| Crystal | Symmetry | Case | Functional | Result | experimental value |
|---|---|---|---|---|---|
| KTaWO6 | Cc, No. 9 | - | HSE | volume 14.7 Å³/atom | - |
| Tl2WO4 | P-1, No. 2 | - | r2SCAN+U | formation energy from the elements -1.71 eV atom⁻¹ | Tl2WO4 (phase not stated): formation enthalpy -1159 kJ/mol (298 K) |
| La7O7(O2)4 | Cm | - | r²SCAN | bulk modulus B 104 GPa | - |
| SmWN3 | Iba2, No. 45 | - | a learned potential, on a structure that the potential relaxed and DFT didn't | mean atomic volume of the structure optimised with a machine-learned potential and not with DFT 13.76 Å³/atom; MLIP formation energy (MLIP-relaxed structure, no DFT relaxation) -0.934 eV atom⁻¹; ML-potential decomposition energy (negative if stable, structure relaxed by the potential and not by DFT) 62 meV atom⁻¹ | - |
| Y6Ni3Rh3Bi4Sb2 | Pmm2, No. 25 | - | r²SCAN | net magnetization 0.00 μ_B/atom | - |
| MnFe5Si4 | C2/m | (510) surface | r²SCAN | WF 4.68 eV | - |
| Cu3Ru4O12 | Im-3 | - | r²SCAN | bulk modulus B 241 GPa | - |
| B2 NiBe | - | - | r²SCAN | G 71 GPa; Young's modulus (Y) 190 GPa | Young's modulus 186 GPa (B2) |
| K4Ta5W10N20 | Amm2, No. 38 | - | r2SCAN+rVV10 | formation energy from the elements -0.84 eV atom⁻¹ | - |
| SrCa3CdO5 | Immm, No. 71 | - | r²SCAN | net magnetization 0.00 μ_B/atom | - |
| AgTaO3 | R-3c, No. 167 | - | r²SCAN | G 74 GPa; Young's modulus (Y) 196 GPa | - |
| Ti8Ga2C4Bi3 | R3 | (0001) surface | r²SCAN | WF 4.42 eV | - |